DFT results

SevenNet-l3i5 (machine-learned potential) run on manganese beryllium selenide Mn3BeSe4 (P-43m) (remark: not the ground state) finished: transverse speed of sound in a polycrystal = 1.856 km/s, elastic Debye temperature = 217.0 K
MACE-MPA-0 (machine-learned potential) run on CGe3 (Pmmn) (remark: doubtful: it relaxed to a cell whose proportions differ from the given one's by over 8%) finished: transverse speed of sound in a polycrystal = 2.530 km/s, elastic Debye temperature = 330.6 K
r²SCAN run on AlGaRhRuTa2 (Amm2) finished: transverse speed of sound in a polycrystal = 2.348 km/s, elastic Debye temperature = 318.2 K
MACE-MPA-0 (machine-learned potential) run on In2ZnCu2Se4S (Cm) finished: transverse speed of sound in a polycrystal = 1.995 km/s, elastic Debye temperature = 229.8 K
PBEsol run on intermetallic La2CrAl3 (P6_3/mmc) finished: transverse speed of sound in a polycrystal = 3.004 km/s, elastic Debye temperature = 357.0 K
PBEsol run on intermetallic IrCo4Pt (P-3m1) finished: transverse speed of sound in a polycrystal = 3.057 km/s, elastic Debye temperature = 441.4 K
MACE-MPA-0 (machine-learned potential) run on intermetallic YCoNi3Sn6 (Cm) finished: transverse speed of sound in a polycrystal = 2.131 km/s, elastic Debye temperature = 263.6 K
PBEsol run on Cd3ZnHg2S2Se4 (P1) (remark: doubtful: it relaxed to a cell whose proportions differ from the given one's by over 8%) finished: transverse speed of sound in a polycrystal = 1.663 km/s, elastic Debye temperature = 187.9 K
MACE-MPA-0 (machine-learned potential) run on intermetallic La3AgAu (Cmcm) finished: transverse speed of sound in a polycrystal = 1.422 km/s, elastic Debye temperature = 153.9 K
MACE-MPA-0 (machine-learned potential) run on Nb4Mn4Ru4AlGa3 (P-43m) finished: transverse speed of sound in a polycrystal = 3.440 km/s, elastic Debye temperature = 468.4 K
PET-OMat-S (machine-learned potential) run on intermetallic Ta3V3Co10 (Imm2) finished: transverse speed of sound in a polycrystal = 2.656 km/s, elastic Debye temperature = 385.0 K
PBEsol run on barium strontium oxide Ba3SrO3 (R3m) finished: transverse speed of sound in a polycrystal = 1.587 km/s, elastic Debye temperature = 172.5 K